At the HSE06 on r²SCAN geometries level, an O atom (bonded to 3 In and 1 Ga; 3.63 Å from the defect) at interstitial H (charge -1; as a hydroxyl; nearest metals Ga at 2.5 Å, In at 2.6 Å, In at 2.6 Å, Ga at 2.6 Å and In at 3.1 Å) in amorphous indium gallium zinc oxide with an atomic ratio of In:Ga:Zn = 3:1:1 (remark: such values missed their lab check; a learned potential made the glass; metals trap two of the electrons, and in HSE06 such forms are almost never as stable as charge +1) shows a ¹⁷O quadrupolar coupling constant C_Q of 4.24 MHz. According to PW6B95-D3(BJ)//ωB97X-D3(BJ), gas-phase ligand exchange between Si(CH2CH3)2(CH3)2 and Zn(C2H5)2 to form Si(CH2CH3)3(CH3) and Zn(C2H5)(CH3) (remark: not checked against measurements) has a molar reaction enthalpy ΔrH at T = 298 K of -9.0 kJ mol⁻¹. At the rev-vdW-DF2 level, the conversion of surface-bound HCOOH to surface-bound COOH and one H adatom on Mo(321) with acac preadsorbed at an areal density of 1.8 nm⁻² (1.67 nm² cell, acac: acetylacetonate) (remark: this method missed its lab check on clean surfaces' barriers; the layer has a lower arrangement that the search missed) shows an ETS − EIS, with the adsorbed reactant as initial state of 0.23 eV and a transition-state energy relative to the separately adsorbed products of 1.06 eV. According to transition-state theory on r²SCAN+rVV10, the reaction NMe2* → MeN=CH2* + H* (ligand's decomposition on a metal; following HNMe2 → NMe2* + H) on adsorbate-free W(110) (surface supercell of 1.13 nm²) has a log₁₀ of the first-order rate constant for barrier crossing at 100 °C, in s⁻¹ of 7.6, a log₁₀ of the first-order rate constant for barrier crossing at 200 °C, in s⁻¹ of 8.7, a log₁₀ of the first-order rate constant for barrier crossing at 300 °C, in s⁻¹ of 9.4 and a log₁₀ of the first-order rate constant for barrier crossing at 400 °C, in s⁻¹ of 9.9. According to LC-ωPBE-D3(BJ)/SMD//B3LYP-D4 with no outer waters, the reaction [WO3(OH)]⁻(aq) + C6H5NO2(aq) ⇌ [WO2(C6H4NO2)(OH)2]⁻(aq) (ligand, in any protonation state: picolinate) (remark: not checked against measurements, and ωB97M-V/SMD's mean absolute error on binding constants is 9.3 log units) has a common logarithm of the reaction equilibrium constant at 25 °C of 4.8. According to RPBE, zirconia (ZrO2) in P2_1/c (baddeleyite, a < b < c, β = 99°, uniaxial tensile stress along [010]) (remark: the same calculation in r2SCAN missed its lab check; the functionals may not fail in the same way; the crystal gives way abruptly) has an ideal tensile strength (ITS, first local maximum in true stress) of 13.5 GPa. At the r²SCAN+rVV10 on rescaled r²SCAN geometries level, the bound vacancy–argon pair in tantalum (Ta) in Im-3m (Ar at a site neighboring 9 Ta) (remark: not checked against measurements) shows an Eb of interstitial Ar to the vacancy (no ZPE, Eb > 0 for attraction) of 4.48 eV and an Eb(Ar–vacancy) for interstitial Ar (positive = bound, incl. r²SCAN ZPE) of 4.51 eV. According to DD-r²SCAN, Zn-site Ti (TiZn) in zincblende zinc selenide (N↑ − N↓ equivalent to 1 μB at q = +1 and 2 μB at q = 0) (remark: such values missed their lab check) has a vertical luminescence energy for conduction-band electron capture, initial defect charge +1 of 1.03 eV, a vertical absorption energy for exciting an electron from the defect at charge 0 to the conduction band of 1.69 eV, a vertical emission energy for radiative hole capture at charge state 0 of 1.12 eV and a vertical hole photoionization energy of the defect in charge state +1 of 1.77 eV. At the HSE06 ΔSCF on r²SCAN+rVV10 geometries level, a surface Hf atom (bonded to 3 O and 3 F; 2.7 Å below the adsorbate-free surface's top heavy atom) beside intact adsorbed N2H4 on HfO2 (amorphous, 6.7 surface F per nm²) (coverage 0.84 × 10¹⁴ cm⁻²) (remark: its lab check passed, but had no case like this; one small patch, and a learned potential made the glass; the surface is metastable, as it has a lower form; a bond of the surface opens; less sure for a transition metal in a compound) shows a ΔEB(Hf 4f7/2) relative to the substrate line of 0.92 eV. At the r²SCAN+rVV10//rev-vdW-DF2 level, the reaction Co(acac)2* → Co(acac)* + acac* on Si-terminated CoSi2(111) precovered with 2.7 acac per nm² (1.49 nm² cell, acac: acetylacetonate) (remark: the same calculation in rev-vdW-DF2 missed its lab check on clean surfaces' barriers; the barrier may be far too high, as the path may not begin at the reactant's lowest pose; the layer rearranges into a higher form than its reference, and a lower one may exist; the search may have missed a lower arrangement of the layer; may be bound too weakly, as this method favours another spin) shows an ETS − E(gas-phase reactant) of 0.72 eV. According to LAK on r²SCAN geometries, a Ga atom (bonded to 4 O; 2.55 Å from the defect) at an O vacancy (charge +2; the missing O was bonded to 2 In and 1 Ga; nearest metals In at 1.6 Å, Ga at 2.6 Å, In at 2.6 Å, Ga at 3.1 Å and Ga at 3.6 Å) in amorphous indium gallium oxide with an atomic In:Ga ratio of 1:2 (remark: such values missed their lab check; a learned potential made the glass; includes a lasting rearrangement of the glass) has a nuclear quadrupole coupling constant C_Q of ⁷¹Ga of 41.8 MHz. According to PBEsol (partly with r²SCAN force constants) + T-matrix and Boltzmann transport, Re on Si's site in 3C-SiC in F-43m (charge +1, 2 unpaired electrons, no free-carrier scattering, 1e20 defects/cm³) (remark: the same calculation in r2SCAN missed its lab check on dopants that give free carriers; the defect's scattering is probably a little low; leaves out scattering by the defect's spin or reorientation) has a phononic thermal conductivity kph at 200 K of 190 W/m·K, a phononic thermal conductivity kph at 400 K of 133 W/m·K and a phononic thermal conductivity kph at 600 K of 101 W/m·K.